| compound | symmetry | case | theory | remark | result |
|---|---|---|---|---|---|
| gas-phase reaction HfCp2Cl2 + cyclo[NHSiH2NHSiH2] → Hf(NHSiH2NHSiH2Cl)Cp2Cl | - | second reactant: a molecular model of a silazane ring of two Si; surface modeled: silicon nitride | transition-state theory with Eckart tunneling on PW6B95-D3(BJ)//ωB97X-D3(BJ) | not checked against measurements; a structure keeps a stray imaginary mode | log10 of the rate constant in cm³ molecule⁻¹ s⁻¹ (100 °C, high-pressure limit) -17.7; log10 of the rate constant in cm³ molecule⁻¹ s⁻¹ (200 °C, high-pressure limit) -17.5; log10 of the rate constant in cm³ molecule⁻¹ s⁻¹ (300 °C, high-pressure limit) -17.3; log10 of the rate constant in cm³ molecule⁻¹ s⁻¹ (400 °C, high-pressure limit) -17.2 |
| a-InGaZnO (In:Ga:Zn = 10:1:1) | - | O atom (bonded to 4 In at 2.09 to 2.38 Å), defect-free, quenched sample 4 | HSE06 on r2SCAN geometries | such values missed their lab check; a learned potential made the glass | quadrupole coupling C_Q of ¹⁷O -1.46 MHz |
| clean TiN(100) surface | - | reaction MoO2Cl2 → MoO2Cl* + Cl* at a full inhibitor layer of butylamine (bound by BuNH2 → C4H10N* + ½ H2; 5.6 per nm²), 1.78 nm² cell, gas at 10 Pa | transition-state theory on r2SCAN+rVV10 | not checked against measurements; from a constrained structure, not a true saddle; the inhibitors move aside, over an unknown barrier; the rate leaves out the wait in a deeper state, so may be far too fast; the top may be a constrained point on the way into the layer; with estimated vibrations | log10 of the prefactor of the reaction from the adsorbed state in s⁻¹ (400 °C) 12.2; log10 of the rate constant of the reaction from the adsorbed state in s⁻¹ (400 °C) 10.2 |
| clean molybdenum (110) surface | - | Mo(C6H6)2 adsorbed on a full inhibitor layer of butanethiol (bound by BuSH → C4H9S* + ½ H2; 5.9 per nm²), 1.54 nm² cell, gas at 10 Pa | transition-state theory on rev-vdW-DF2//r2SCAN+rVV10 | not checked against measurements; a structure isn't fully relaxed; with estimated vibrations | log10 of the equilibrium fractional coverage by the intact molecule, ignoring reactions (250 °C) -10.9 |
| AlMe3 adsorbed on α-cristobalite SiO2(101) with 4.9 OCH3 per nm² | - | coverage 0.61 per nm², intact | RPA+rSE@PBEsol//r2SCAN+rVV10 | not checked against measurements; counts from the monomer, though the vapour can be largely dimers; at best metastable, as a reacted form is lower in r2SCAN+rVV10 | adsorption energy (negative if bound) -1.03 eV |
| ZrSiO4 | No. 141 | oxygen divacancy (V_{O}–V_{O}), in its lowest form at each charge | DFT-r2SCAN | the supercell may bias an open shell's anisotropy; not checked against measurements | slope of the formation energy with tensile biaxial strain in the (001) plane (charge +1, Fermi level at the valence band top) -16 meV/%; slope of the formation energy with tensile strain under uniaxial stress along [100] (charge +1, Fermi level at the valence band top, minimum over orientations) -33 meV/%; slope of the formation energy with tensile strain under uniaxial stress along [100] (charge +1, Fermi level at the valence band top, maximum over orientations) 17 meV/% |
| Sb-substituted wurtzite AlN (16.7% cation-site substitution) | - | stress-free, one quasi-random Al40Sb8N48 cell, uniform polarization reversal through the layered hexagonal structure | DFT-PBEsol | not checked against measurements | energy of the reversed state relative to the start, with the dopants left in place -4.8 meV per formula unit |
| β-Si3N4 | - | B–Hf defect pair (B_{Si}–Hf_{Si}), charge 0, C1 but nearly Cs symmetry, local vibrational mode: the 3rd highest of 3, mostly of atoms other than the defect's B, in a phonon gap | RPBE at r2SCAN's lattice | its lab check passed, but had no case like this; may lie within the host's longitudinal optical band | harmonic wavenumber 757 cm-1 |
| oxygen–rubidium neutral-atom pair in isolation | - | lowest electronic state found, classical scattering by the repulsive part of the potential, by centre-of-mass energy | scalar-relativistic CCSD(T) | not checked against measurements | momentum-transfer cross section (at 100 eV) 2.63 Å²; momentum-transfer cross section (at 300 eV) 1.59 Å²; momentum-transfer cross section (at 1000 eV) 0.757 Å²; momentum-transfer cross section (at 3000 eV) 0.335 Å² |
| formation of [Y(OH)2(H2O)5]⁺(aq) from [Y(OH)(H2O)7]²⁺(aq) with release of H⁺ and H2O into solution | - | - | r2SCAN-D4/SMD//B3LYP-D4 with 12 explicit outer waters | the same calculation in ωB97M-V/SMD missed its lab check; the method's mean absolute error on like measurements is 2.6 log units | pKa at 25 °C 7.0 |
| Zr(CH3NCH2)(N(CH3)2)3 adsorbed on Si-terminated ZrSi2(021) (axes c < a < b) | - | - | rev-vdW-DF2 | - | shortest bond from adsorbate Zr to surface Zr 3.20 Å; shortest bond from adsorbate Zr to surface Si 3.22 Å; shortest bond from adsorbate C to surface Si 1.95 Å; shortest bond from adsorbate N to surface Si 1.86 Å; C-H bond length within the adsorbate 1.14 Å; longest Zr-N bond length within the adsorbate 2.46 Å |
| wurtzite GaN | P63mc | Ti on Ga's site, charge 0, spin 1/2, about Cs symmetry, nucleus: Ti with 4 N at 1.99 to 2.04 Å, part of the defect and with the most spin | DFT-HSE06 | not checked against measurements | quadrupole coupling eQVzz/h of ⁴⁷Ti 45.3 MHz; field-gradient asymmetry η 0.17 |
| a-InGaZnO (In:Ga:Zn = 1:3:6) | - | O atom (neighbours Zn at 1.90 Å (which has 3 O), Ga at 1.92 Å (4 O), Zn at 2.02 Å (4 O); 2.32 Å from the defect) at an O vacancy (charge +1; the missing O was bonded to 1 Ga and 3 Zn; nearest metals Ga at 1.6 Å, Zn at 2.0 Å, Zn at 2.0 Å, Zn at 2.6 Å and Zn at 3.5 Å) | HSE06 on r2SCAN geometries | not checked against measurements; a learned potential made the glass; this form is never the stable one in HSE06 | isotropic ¹⁷O hyperfine coupling -49.4 MHz; principal ¹⁷O hyperfine value (smallest in size) -38.8 MHz; principal ¹⁷O hyperfine value (middle in size) -39.2 MHz; principal ¹⁷O hyperfine value (largest in size) -70.0 MHz |
| fourth intermediate in the aqueous cleavage of the Si-N bond of Si(NH2)3-N(SiH3)2 (a cluster model of silicon nitride) by water (helped by NH4⁺) | - | 3 further explicit waters, etchant at 1 mol/L, associative path; at this point: adduct | ωB97M-V/SMD//B3LYP-D4 | - | Si-N Wiberg bond order (bond to the leaving group) 0.61; intrinsic atomic orbital charge on the central Si 1.72 e; intrinsic atomic orbital charge on the leaving N -1.32 e |
| the reaction AlHBr2* → AlHBr* + Br* on Al-terminated Al3Ti(110) | - | - | optB88-vdW//rev-vdW-DF2 | the same calculation in rev-vdW-DF2 missed its lab check; the top lies below the separated reactants or products | activation barrier from the adsorbed reactant 0.26 eV; energy of the transition state relative to the gas-phase reactant -1.80 eV |
| 1L-MoSSe on 1L-MoSe2 (AbA/BaB, Se-Mo-S bottom to top) | - | sites lettered from the bottom, anions in capitals, strained to a common lattice | HSE06 on r2SCAN+rVV10 geometries | not checked against measurements | valence band maximum relative to the vacuum above (at Γ) -6.280 eV; share of the valence band maximum on layer 1 from the bottom 22 %; share of the valence band maximum on layer 2 from the bottom 78 %; conduction band minimum relative to the vacuum above (at K) -4.579 eV; share of the conduction band minimum on layer 1 from the bottom 0.00 %; share of the conduction band minimum on layer 2 from the bottom 100 % |
| the reaction CN* → C* + N* on Si-terminated CoSi2(111) | - | - | harmonic transition-state theory on r2SCAN+rVV10//rev-vdW-DF2 | the same calculation in rev-vdW-DF2 missed its lab check on barriers; a much lower path may exist | log10 of the forward rate constant in s⁻¹ (200 °C) -13.8; log10 of the forward rate constant in s⁻¹ (300 °C) -9.2; log10 of the forward rate constant in s⁻¹ (400 °C) -6.0 |
| Ca and Ge co-doped wurtzite AlN (16.7% and 16.7% of cation sites, respectively) | - | stress-free, one quasi-random Al32Ca8Ge8N48 cell | DFT-PBEsol | the same calculation in r2SCAN+rVV10 missed its lab check | electromechanical coupling kt² 5.4 % |
| non-crystalline In-Zn oxide of metal composition In:Zn = 2:1 | - | O atom (bonded to 3 In and 1 Zn; 3.84 Å from the defect) at interstitial H (charge -1; as H on metal; nearest metals In at 1.9 Å, In at 1.9 Å, In at 3.0 Å, In at 3.1 Å and In at 3.4 Å) | DFT-r2SCAN | not checked against measurements; a learned potential made the glass; the structure isn't a minimum in HSE06; usually not the lowest form at this charge; without the cell's charged background, about 0.2 eV higher per unit of positive charge; with the core hole its sign may differ | initial-state O 1s binding-energy shift (relative to its element's mean in the defect-free film) -0.12 eV; initial-state O 1s binding-energy shift (relative to the same atom without the defect) -0.14 eV |
| SiH3N(CH3)2(ads) on CoSi(100) with Co/Si termination | - | - | RPBE//rev-vdW-DF2 | the same calculation in rev-vdW-DF2 missed its lab check on binding energies; some starts fell apart, so it may be short-lived | harmonic free energy of adsorption at 10 Pa (200 °C) 0.61 eV; harmonic free energy of adsorption at 10 Pa (300 °C) 0.90 eV; harmonic free energy of adsorption at 10 Pa (400 °C) 1.18 eV |
| Ge | No. 194 | substitutional S on the Ge site at the I3 (T2) (0001) stacking fault, charge 0 | r2SCAN (VASP) | not checked against measurements; a lower structure may be missing | segregation energy (on the site nearest the fault plane, negative if bound) 0.015 eV; change in the fault energy per 1% of sites (estimated for a dilute random solution) 3.2 mJ/m² |
| zinc blende GaAs | No. 216 | substitutional Pt on the Ga site (Pt_{Ga}), with the pure elements as reservoirs | DFT-HSE06 | a hybrid suits this metal reservoir poorly; not checked against measurements | formation energy with Fermi level in mid gap 1.90 eV; most stable charge with Fermi level in mid gap 0.00 e; formation energy with Fermi level at valence band top (charge +1) 1.61 eV; formation energy with Fermi level at valence band top (charge 0) 1.90 eV; formation energy with Fermi level at valence band top (charge -1) 2.60 eV; formation energy with Fermi level at valence band top (charge -2) 3.78 eV |
| amorphous InGaZnO4 of low density (4.75 g/cm³) | - | Ga atom (bonded to 4 O; 2.47 Å from the defect) at interstitial H (charge -1; as a hydroxyl; nearest metals Ga at 2.5 Å, Zn at 2.5 Å, Ga at 2.9 Å, Zn at 2.9 Å and Zn at 3.2 Å) | DFT-r2SCAN | such values missed their lab check; a learned potential made the glass; metals trap two of the electrons, and in HSE06 such forms are almost never as stable as charge +1; includes a lasting rearrangement of the glass | quadrupole coupling C_Q of ⁷¹Ga 18.3 MHz; field-gradient asymmetry η 0.41 |
| product complex of the gas-phase ligand exchange Mo(CH2CHCH2)Cp(CO)2 + AlH3 → MoHCp(CO)2 + AlH2(CH2CHCH2) | - | singlet | PBE0-D3(BJ)//ωB97X-D3(BJ) | not checked against measurements | enthalpy at 298 K relative to the separated reactants -112.9 kJ/mol |
| XeF2 adsorbed on bare Co(0001) | - | coverage 1.19 per nm², reacted: split into Xe (unbound) and 2 × F (on Co), 2 Xe-F bonds opened | r2SCAN+rVV10 | - | net Bader charge on the adsorbate's original atoms -1.40 e; work function change on adsorption -0.16 eV; magnitude of the adsorbate's Hirshfeld spin moment 0.20 μB |
| gaseous In(O2CH)3⁺ | - | doublet, rearranged, cation of: tris(formato)indium | ωB97X-D3(BJ) | - | Hirshfeld charge on the In atom 0.91 e; Hirshfeld spin population on the In atom 0.00 |
| the gas-phase dissociative ionization e⁻ + AlMeI2 → AlMeI + I⁺ + 2 e⁻ | - | - | CCSD(T)//ωB97X-D3(BJ) | not checked against measurements | thermochemical threshold energy at 0 K 13.77 eV |
| a-InGaZnO (In:Ga:Zn = 1:3:2) | - | Ga atom (bonded to 5 O; 3.33 Å from the defect) at interstitial H (charge -1; as H on metal; nearest metals Ga at 1.6 Å, Zn at 1.8 Å, Ga at 3.0 Å, Ga at 3.3 Å and Zn at 3.4 Å) | LAK on r2SCAN geometries | such values missed their lab check; a learned potential made the glass; usually not the lowest form at this charge | quadrupole coupling C_Q of ⁷¹Ga -13.3 MHz |
| diamond cubic Si | No. 227 | As–B defect pair (As_{Si}–B_{Si}), charge 0, atom: Si with 3 Si at 2.36 to 2.37 Å and 1 As at 2.44 Å, 2.4 Å from the defect | r2SCAN ΔSCF | such values missed their lab check; one k-point can split like atoms by about 0.3 eV; the frozen core may make Si's shifts 10 to 20% too large | core-level Si 2p binding-energy shift (relative to the perfect crystal) 0.46 eV; initial-state part of the Si 2p shift (relative to the perfect crystal) 0.50 eV; final-state (screening) part of the Si 2p shift (relative to the perfect crystal) -0.04 eV |
| the gas-phase reaction SbH2I → SbH2 + I | - | - | a collision-limit estimate on r2SCAN-D4//PBE0-D3(BJ) | not checked against measurements | log10 of an upper bound on the high-pressure rate constant in s⁻¹ (200 °C) -6.8; log10 of an upper bound on the high-pressure rate constant in s⁻¹ (300 °C) -2.9; log10 of an upper bound on the high-pressure rate constant in s⁻¹ (400 °C) -0.1 |
| thermal ALD of Ru on Ru(0001) from Ru(CH2CHCHCH2)(PhEt), then N2O | - | doses: 10 Pa for 2 s then 100 Pa for 10 s, with 5 s purges, PhEt: ethylbenzene | a mean-field microkinetic model on rev-vdW-DF2 (worse than guessing on published processes) | this model missed its lab check; the precursor already loosens a ligand as it lands; the model has no sink for the precursor's carbon, so any that stays limits growth; rests on which adsorbates are assumed to crowd each other; the precursor may go on decomposing, so the real window may end far lower; the film may be impure; near this end, may be a numerical spike | lowest temperature of the ALD window (scanned from 50 to 400 °C) 325 °C |
| gaseous Rh(acac)2 | - | name: bis(acetylacetonato)rhodium | ωB97M-V//ωB97X-D3(BJ) | - | change in the anion's energy on relaxing from the neutral's geometry -0.04 eV |